Computed values

- KOs2S6 (Fd-3m): HSE calculated energy band gap 0.00 eV